Computed values

formula & system & functional & remark & result \\
\hline
otherwise Br-covered Si(001)-2×1 & reaction SiH3CH3(g) → SiH2CH3* + H* (dissociative adsorption) at the two atoms of one dimer (bare Si and bare Si), 2.36 nm² cell & transition-state theory on HSE06-D3(BJ)//r2SCAN+rVV10 with a CCSD(T) cluster correction & r2SCAN+rVV10 missed its lab check on barriers & log10 of the rate of crossing the barrier in s⁻¹ (from the gas at 1 Torr, per free site, 400 °C) 3.7; log10 of the rate of crossing the barrier in s⁻¹ (from the gas at 1 Torr, per free site, 600 °C) 3.2; log10 of the rate of crossing the barrier in s⁻¹ (from the gas at 1 Torr, per free site, 800 °C) 3.0; log10 of the rate of crossing the barrier in s⁻¹ (from the gas at 1 Torr, per free site, 1000 °C) 2.9; log10 of the rate constant of crossing the barrier in s⁻¹ (from the adsorbed state, 400 °C) 9.8; log10 of the rate constant of crossing the barrier in s⁻¹ (from the adsorbed state, 600 °C) 10.5 \\
a-SiO2 (4.1 OH/nm²) & etch step (*O)2SiF2 + CHF3(g) → (*O)SiF3 + *OCHF2 (CHF3 breaking the Si-O back bond; once the site has reacted with 1 HF), Si site with initial bond lengths Si-F 1.57, 1.58 Å and Si-O 1.60, 1.61 Å, breaking the 1.61 Å bond, 1.45 nm² cell & transition-state theory on r2SCAN+rVV10 & this method missed its lab check on barriers; one patch of a glass that a learned potential made; one site of one small amorphous model; the saddle may be that of another motion; the surface is metastable, as it has a lower form & log10 of the rate of crossing the barrier in s⁻¹ (from the gas at 1 Torr, per free site, 25 °C) -31.6; log10 of the rate of crossing the barrier in s⁻¹ (from the gas at 1 Torr, per free site, 250 °C) -17.5; log10 of the rate of crossing the barrier in s⁻¹ (from the gas at 1 Torr, per free site, 600 °C) -9.8; log10 of the rate constant of crossing the barrier in s⁻¹ (from the adsorbed state, 25 °C) -27.4; log10 of the rate constant of crossing the barrier in s⁻¹ (from the adsorbed state, 250 °C) -10.7; log10 of the rate constant of crossing the barrier in s⁻¹ (from the adsorbed state, 600 °C) -1.8 \\